DFT results

At the RPBE level, a single Sn adatom at a close-packed step of Ni(100) shows a distance to the nearest Ni atom (at the step's foot) of 2.63 Å, a Bader charge (at the step's foot) of 0.37 e and a magnitude of its Hirshfeld spin moment (at the step's foot) of 0.08 μB.